First-principles data

Br-adsorbed Ru(10-10) (θ = 2.2 Br/nm², initially adsorbate-free surface), reaction HBr(g) → Br(surface) + 1/2 H2(g), 0.92 nm² surface cell / rev-vdW-DF2//r²SCAN+rVV10 (remark: r2SCAN+rVV10 missed its lab check; its electronic state is in doubt; r2SCAN+rVV10's magnetism here may be an artefact) / coverage-averaged reaction energy, 0 → this coverage -2.07 eV
Cl dopant at the O site of amorphous Ga-Zn-O with cation ratio Ga:Zn = 1:1, at an O position whose bonds measured 1.86 and 1.87 Å to Ga and 1.93 Å to Zn before the defect was introduced / DD-PBE0 (remark: a learned potential made the glass; not checked against measurements; one site in one model) / reaction energy E_r for occupying the vacant O site from ½Cl₂ (charge state going from 0 to +1, electron chemical potential at the CBM, negative if downhill) -0.88 eV / reaction energy E_r for occupying the vacant O site from ½Cl₂ (charge state going from +2 to +1, electron chemical potential at the CBM, negative if downhill) -3.17 eV
La:HfO₂ (polar Pca2_1, 12.5% cation substitution, adjacent cation planes ⊥ a filled in sequence, compensating vacancies on 3.12% of O sites), supercell of Hf₂₈La₄O₆₂, σ_ij = 0 for all components / r²SCAN+rVV10 / average volume per cation 34.51 Å^3 / d_polar, anion average, referenced to fluorite sites 0.236 Å
diffusion of the pair of substitutional O and a vacancy on N sites along the Σ17 (410)[001] symmetric tilt grain boundary in rock-salt TiN / DFT (r2SCAN) (remark: not checked against measurements) / migration energy barrier in the [001] direction 2.46 eV / migration energy barrier in the [1-40] direction 2.94 eV / migration barrier along the easiest direction, referenced to bulk -0.95 eV / migration barrier in the easiest direction minus the bulk's, plus the segregation energy -1.23 eV
amorphous In-Ga-Zn-O (In:Ga:Zn = 1:3:6), Zn atom (neighbours O at 1.96, 1.98, 1.98 and 2.09 Å; nearest metal Zn at 2.71 Å; 2.54 Å from the defect) at an O vacancy (charge +2; the missing O was bonded to 2 Ga and 2 Zn; nearest metals Zn at 2.1 Å, Ga at 2.5 Å, Zn at 2.5 Å, Ga at 3.3 Å and Ga at 3.3 Å) / LAK ΔSCF on r²SCAN geometries (remark: not checked against measurements; a learned potential made the glass; includes a lasting rearrangement of the glass; without the cell's charged background, about 0.2 eV higher per unit of positive charge) / XPS chemical shift ΔE_b of the Zn 2p level relative to its mean in the defect-free film 0.77 eV
isolated silver adatom on the (110) surface of molybdenum subjected to 1.5% tensile biaxial strain / RPBE (remark: the same calculation in r2SCAN+rVV10 missed its lab check on metal adatoms) / adatom adsorption energy E_ads (gas-phase atom as zero, negative if bound) -2.245 eV
clean Co(0001) surface, surface Co atom (bonded to 9 Co, and to Ge of the adsorbate; level with the adsorbate-free surface's top heavy atom; one of 2 alike) beside reacted GeCl4 (split into Ge (on Co) and 4 × Cl (on Co)), surface coverage 1.19 nm⁻² / r²SCAN ΔSCF on r²SCAN+rVV10 geometries (remark: its lab check passed, but had no case like this; other products may be lower; about the mean of a spin-split line) / Co 2p3/2 binding energy shift relative to the substrate peak -0.06 eV / initial-state term of ΔE_B(Co 2p3/2) relative to the substrate line -0.09 eV / final-state contribution to the Co 2p3/2 core-level shift relative to the substrate peak 0.03 eV
additional N atom in a-TaC, zero-point energy omitted, average of the model structures / DFT (r2SCAN) (remark: not checked against measurements; a cell of the glass isn't fully settled; the settled glass's own saddles weren't calculated, which makes the barrier unsure; the chain of hops may not join up in DFT; an unconverged hop may be higher; for H in metallic glasses such barriers are mostly above the measured ones; a learned potential made the glass) / E_a,perm (per atom, vs. N₂ gas) 1.88 eV
normal near-interface C-C bond in model 4 of the polar-face SiO₂/4H-SiC stack, 1.1 Å into the 4H-SiC from interface 1, the Si face, (0001), of 4H-SiC against SiO2, total charge +1, reaction: among the atoms of C-H-C, a step that breaks C-H and forms C-C and O-H / r²SCAN + transition-state theory with a kT/h prefactor (remark: one path at one site in one model; a more direct path may be much lower; the products have a lower arrangement; not checked against measurements) / log10(k_reverse [s⁻¹]) at 125 °C, incl. ZPE 1.5 / log10(k_reverse [s⁻¹]) at 400 °C, incl. ZPE 6.4
clean Si₀.₅Ge₀.₅(100)-p(2×2) with buckled dimers, C atom (bonded to H and 2 O) of intact adsorbed HCOOH, surface coverage 0.82 nm⁻² / r²SCAN ΔSCF on r²SCAN+rVV10 geometries (remark: not checked against measurements; one random arrangement of the alloy; less sure, as electrons probably drifted into a level that the hole pulls down) / E_B(C 1s) − E_B(C 1s of gaseous HCOOH, site bonded to H and 2 O) -2.51 eV / screening-induced part of the C 1s core-level shift relative to the C bonded to H and 2 O in free HCOOH molecules -4.81 eV
clean Si(001)-2x1, P top layer, neutral Bi atom on Si's site, 2.36 nm² surface cell / r²SCAN+rVV10 / average bismuth–host bond length (bismuth in the second atomic layer) 2.76 Å / mean host–Bi bond length for substitutional Bi in the third atomic layer between the dimer rows 2.70 Å / mean Bi–host bond distance at a fourth-layer site between the dimer rows 2.70 Å / mean Bi–host bond length in the fourth atomic layer (under a dimer row) 2.58 Å / mean bond length ⟨d(Bi–host)⟩ for Bi at a site in the 6th atomic layer 2.64 Å / mean host–Bi bond length for substitutional Bi in the ninth atomic layer 2.63 Å
monoclinic HfO2 in P21/c, Ti on Hf's site next to a vacancy of O, on the O site with 3 Hf neighbours at a mean 2.08 Å, net spin 0 μB at charge +2 and 1 μB at charge +1 / DFT (r2SCAN) / ΔQ (+2/+1) 1.87 amu^½ Å / largest atomic displacement between the +2 and +1 charge states 0.12 Å
2H-MoS2 in P63/mmc, Co on Mo's site / hybrid DFT (HSE06) (remark: less sure for a partly filled d or f shell; this method missed its lab check) / charge-state transition level (−1/−2) under the CBM 0.36 eV
boron nitride (BN) in F-43m, silicon interstitial (Siᵢ) / hybrid DFT (HSE06) (remark: a lower state may be missing; the guest may have taken a host atom's site; not converged with the cell's size; the host's gap may be too narrow; this method missed its lab check) / charge-state transition level (0/−1) referenced to the VBM 5.30 eV / charge-state transition level (0/−1) under the CBM 0.49 eV
beta-silicon carbide, pair made of phosphorus replacing silicon and the carbon vacancy (P_Si–V_C), 3C structure, spin-1/2 center with net charge 0 and roughly Cs symmetry / hybrid DFT (HSE06) / sum of C atomic spin populations 0.28 electrons / sum of P atomic spin populations 0.02 electrons / sum of Si atomic spin populations 0.70 electrons
product complex of the gas-phase abstraction V(N(CH3)2)4 + OH → V(CH3NCH2)(N(CH3)2)3 + H2O, 2S+1 = 3 / r²SCAN-D4//ωB97X-D3(BJ) (remark: not checked against measurements) / ΔH_298 with respect to the isolated reactants -146.8 kJ/mol
two α-In₂Se₃-type In₂S₃ layers, the upper one fourfold side up and the lower one fourfold side down, sliding from AbBcA BaCcB to AbBcA CbAaC stacking, compressive normal stress of 1 GPa across the layers, letters run bottom to top, capital letters denote anions / DFT (LDA) (remark: not checked against measurements; a layer's own planes slip at some shifts, so it may keep its form only by symmetry) / shear-type domain boundary energy (Frenkel-Kontorova) 0.901 eV/nm / tensile domain wall energy (Frenkel-Kontorova model) 1.648 eV/nm / tensile soliton width (Frenkel-Kontorova model) 4.80 nm
sinoite (disilicon dinitride oxide), pair made of aluminum replacing silicon and phosphorus replacing silicon (Al_Si–P_Si), charge -1, spin 1/2, about C1 symmetry, nucleus: Si with 1 O at 1.62 Å and 3 N at 1.70 to 1.72 Å, 3.03 Å from the atom with the most spin / hybrid DFT (HSE06) (remark: this charge is never the stable one; the isotropic part lacks core polarization) / ²⁹Si HFC A_xx (principal value of smallest magnitude) 4.64 MHz / ²⁹Si hyperfine parameter A_2 (principal values ordered by magnitude) 8.78 MHz / ²⁹Si HF tensor principal value A_ii (largest in magnitude) 9.66 MHz
tungsten (W) in Im-3m, K dissolved / DFT (r2SCAN) (remark: this method missed its lab check on differences between solutes) / equilibrium vacancy-mechanism diffusion activation energy Q, measured from its lowest-energy site 4.72 eV
amorphous In-Ga-Zn oxide (In:Ga:Zn = 2:1:3), In atom (neighbours O at 2.13, 2.16, 2.18, 2.23 and 2.26 Å; H at 1.96 Å; nearest metal Zn at 3.08 Å; 1.96 Å from the defect) at an O vacancy holding two H (charge 0; as two H on metals; the missing O was bonded to 3 In and 1 Zn; nearest metals In at 2.0 Å, In at 2.1 Å, Zn at 2.5 Å, In at 2.6 Å and Zn at 3.2 Å) / HSE06 on r²SCAN geometries (remark: such values missed their lab check, which had only other elements; a learned potential made the glass) / QCC C_Q for In-115 117 MHz / quadrupolar asymmetry 0.83
amorphous In-Ga-Zn-O (In:Ga:Zn = 10:1:1), O atom (bonded to 3 In; 2.02 Å from the defect) at an O vacancy (charge +2; the missing O was bonded to 2 In and 1 Zn; nearest metals In at 2.4 Å, Zn at 2.5 Å, In at 2.6 Å, In at 3.3 Å and In at 3.6 Å) / LAK on r²SCAN geometries (remark: such values missed their lab check; a learned potential made the glass; the structure isn't a minimum in HSE06; includes a lasting rearrangement of the glass) / ¹⁷O quadrupolar coupling constant C_Q -3.23 MHz
amorphous ZrO₂/amorphous Al₂O₃ heterostructure, Al atom (bonded to 5 O at 1.76 to 2.22 Å; 2.4 Å from the defect's centre; 4.2 Å into the amorphous Al2O3 from the interface) at an O vacancy (charge +2; 3.0 Å into the amorphous Al2O3 from the interface) in a stack / r²SCAN ΔSCF on HSE06 geometries (remark: atoms' shifts narrowly missed their lab check; one small model of the interface; includes a wider rearrangement of the stack; the frozen core made Al's shifts 12% off in test molecules) / Al 2p XPS peak shift toward higher binding energy from the average position inside the amorphous Al₂O₃ before the defect is introduced 0.61 eV
α-cristobalite SiO₂(101) surface with 4.9 single silanol groups per nm², C atom (in C2H7GaN; bonded to 3 H and C) of the adsorbed product of the step O-GaEt2* + NH3 → O-GaEt(NH2)* + C2H6 (earlier: GaEt3 binds at O-H and loses Et as C2H6), surface coverage 0.61 nm⁻² / r²SCAN+rVV10 (remark: the product may have lower forms) / internuclear distance of the carbon-hydrogen bond 1.09 Å / C-C bond distance 1.53 Å / height h above the top non-H atom of the adsorbate-free slab 1.8 Å
Ta₅N₆ in P6₃/mcm, Oᵢ diffusion, along [001], where transport is fastest, 1 bar O₂ atmosphere, treated as an ideal dilute solution without compound formation / PBEsol + harmonic transition-state theory on rescaled r²SCAN geometries and vibrations (remark: not checked against measurements; the real crystal is probably full of vacancies, unlike this ideal one; a lower path may have been missed) / base-10 logarithm of the permeability in atoms per meter per second at 100 °C -19.0 / base-10 logarithm of the permeability in atoms per meter per second at 400 °C -2.6 / base-10 logarithm of the permeability in atoms per meter per second at 800 °C 5.1